We ran rev-vdW-DF2 on C2H2 adsorbed on the Si-terminated HfSi(210) surface (b < c < a) and found that its nearest surface Si distance from adsorbate C is 1.94 angstrom, its nearest surface Hf distance from adsorbate C is 2.32 angstrom, its r(C–H) within the adsorbate is 1.10 angstrom and its C–C bond distance in the adsorbate is 1.45 angstrom.
We ran rev-vdW-DF2 on CH2CNH* on Si-terminated CoSi2(111) and found that its nearest surface Si distance from adsorbate C is 1.99 angstrom, its nearest surface Co distance from adsorbate C is 1.91 angstrom, its nearest surface Si distance from adsorbate N is 1.82 angstrom, its r(C–H) within the adsorbate is 1.10 angstrom, its C–C bond distance in the adsorbate is 1.46 angstrom and its r(C–N) within the adsorbate is 1.33 angstrom.
When CHCCHCHCC adspecies on the Si-terminated (011) surface of IrSi (cell axes b < a < c) is calculated with rev-vdW-DF2, the nearest surface Si distance from adsorbate C is 1.81 angstrom, the nearest surface Ir distance from adsorbate C is 2.10 angstrom, the maximum C-C bond length within the adsorbate is 1.46 angstrom and the longest C-H bond length in the adsorbate is 1.10 angstrom.
We ran rev-vdW-DF2 on CH3CCH on a C54 TiSi2(131) surface terminated by both Si and Ti atoms (indexed with a < b < c) and found that its nearest surface Si distance from adsorbate C is 1.87 angstrom, its nearest surface Ti distance from adsorbate C is 2.41 angstrom, its r(C–H) within the adsorbate is 1.10 angstrom and its maximum C-C bond length within the adsorbate is 1.51 angstrom.